Crystal  Space group  System  Theory  Remark  Result
bare monoclinic HfO2(-111)  -  C atom (in CHO2; bonded to H and 2 O) of reacted HCOOH (split into CHO2 (on Hf) and H (on O)), coverage 0.76 per nm²  HSE06 ΔSCF on r2SCAN+rVV10 geometries  its lab check passed, but had no case like this; other products may be lower; less sure, as electrons probably drifted into a level that the hole pulls down  C 1s BE (vs. E<sub>vac</sub> of the adsorbate-free surface, one-point calibration to experiment) 294.48 eV
interstitial H in amorphous In-Ga-Zn oxide (In:Ga:Zn = 3:1:2)  -  168-atom sample no. 3  HSE06 (relaxed in HSE06) + transition-state theory with r2SCAN prefactors  a learned potential made the glass; the activation energy is too high, to judge by measurements; corrected for the glass's own relaxation  Arrhenius activation energy of the defect diffusivity (q = +1, 100–400 °C) 1.27 eV; log10 of the frequency factor D<sub>0</sub> for diffusion in cm²/s, charge +1, 100–400 °C -1.8
CH<sub>3</sub>CH* → CH<sub>3</sub>* + CH* on Si-terminated IrSi(011) (b < a < c)  -  -  r2SCAN+rVV10//rev-vdW-DF2  the same calculation in rev-vdW-DF2 missed its lab check  barrier height from the adsorbed reactant to the transition state 2.14 eV
the gas-phase oxidative addition Ru(acac)2(CO) + H2 → RuH2(acac)2(CO)  -  acac: acetylacetonate  ωB97X-D3(BJ)  a species has a lower, rearranged form  entropy change of the reaction at 298 K and 1 bar -119.3 J/(mol K); reaction zero-point energy change ΔE<sub>ZPE</sub> 16.7 kJ mol⁻¹
α-cristobalite SiO<sub>2</sub>(101) with 4.9 single Si-OH groups per nm²  -  reaction O-AlMeCl* + H2O + H2O → O-AlCl(OH)* + CH4 + H2O (co-reactant's ligand exchange; following O-H* + AlMe2Cl → O-AlMeCl* + CH4; the grafted Al is bonded to one O and one OH of the surface), lateral cell area of 1.63 nm²  r2SCAN+rVV10  -  lower bound on the TS imaginary frequency 713 cm-1
bare tungsten(110)  -  reaction WCl5 → WCl4* + Cl* at a full inhibitor layer of aniline (bound by aniline → C6H6N* + ½ H2; 2.0 per nm²), slab cell with a surface area of 1.48 nm²  rev-vdW-DF2//r2SCAN+rVV10  not checked against measurements; the inhibitors move aside, over an unknown barrier  final-state energy with products adsorbed, relative to reactants at infinite separation -4.37 eV
rock-salt magnesium monoxide  -  niobium incorporated on the magnesium sublattice (Nb<sub>Mg</sub>), ground-state configuration in each charge state  DFT (r2SCAN)  not checked against measurements  one third of the trace of the isotropic elastic dipole tensor, Tr(P)/3, in the +3 charge state with the Fermi energy at the valence-band edge (positive if the defect expands the lattice) 12.8 eV
amorphous MoO<sub>3</sub> with 4.1 OH/nm² (model of the native oxide on Mo)  -  reaction O-H* + Hf(NMe2)4 → O-Hf(NMe2)3* + HNMe2 (Hf(NMe2)4 = tetrakis(dimethylamido)hafnium) at a full inhibitor layer of (dimethylamino)trimethylsilane (bound by SiMe3(NMe2) + H* → SiC3H9* + C2H7N; 2.7 per nm²), less one molecule per cell,, slab cell with a surface area of 1.46 nm²  rev-vdW-DF2//r2SCAN+rVV10  not checked against measurements; one patch of a glass that a learned potential made  final-state energy with products adsorbed, relative to reactants at infinite separation -1.52 eV; ΔE<sub>r</sub> for non-interacting reactants going to non-interacting products -1.28 eV
amorphous oxide of In and Zn in the atomic ratio 5:1  -  In atom (bonded to 5 O at 2.07 to 2.23 Å), non-defective cell, melt-quench realization 1  r2SCAN with semicore states  such values missed their lab check, which had only other elements; a learned potential made the glass  ¹¹⁵In quadrupole coupling C_Q (eQV_zz/h) 180 MHz
Si<sub>2</sub>N<sub>2</sub>O (disilicon dinitride oxide)  #36  nitrogen-site vacancy next to fluorine incorporated on the oxygen sublattice (V<sub>N</sub>–F<sub>O</sub>), charge +1, spin 1/2, about C1 symmetry, nucleus: Si with 2 N at 1.72 to 1.73 Å, 2.65 Å from the atom with the most spin  PBEsol on HSE06 geometries  this charge is never the stable one  local spin population from Voronoi analysis 0.196 electrons
Si (elemental silicon)  #227  periodically ordered alloy containing 1 Sb_Si per 16 Si lattice sites, charge-neutral Si<sub>15</sub>Sb cell with F-43m symmetry, sheared on the (111) plane in the [11-2] direction, remaining stresses relaxed to zero  DFT (r2SCAN)  -  shear stress (true) at 42% applied shear strain 8.06 GPa; shear stress (true) at 44.2% applied shear strain 8.19 GPa; shear stress (true) at 45.5% applied shear strain 8.18 GPa; shear stress (true) at 47.2% applied shear strain 7.89 GPa; shear stress (true) at 49% applied shear strain 7.48 GPa
amorphous Al<sub>2</sub>O<sub>3</sub> with 7.2 OH/nm²  -  reaction C4H7O2* + H* → nPrCOOH at a full inhibitor layer of butanoic acid (bound by nPrCOOH + OH* → C4H7O2* + H2O; 4.5 per nm²), slab cell with a surface area of 1.11 nm²  transition-state theory on rev-vdW-DF2//r2SCAN+rVV10  r2SCAN+rVV10 missed its lab check on layers' densities and losses; one patch of a glass that a learned potential made; other bonds change too; the slab has a lower form  Arrhenius activation energy for desorption of the gaseous product at 250 °C 1.29 eV; lg(k<sub>des</sub>/s⁻¹) for gaseous product desorption, T = 250 °C 6.5